Simulation summary

At the rSCAN level, Al2AgNi [Fm-3m] shows a density of states within about 0.2 eV of the Fermi energy of 0.225 states/eV per atom and a mean Fermi velocity ⟨vF⟩ of 11.01 10⁵ m/s.